PET-MAD-S 1.6 (machine-learned potential) gives trigonal TaW4MoAs6 (P3m1) (remark: without LO-TO splitting) an ω_max(Γ) of 323 cm^-1.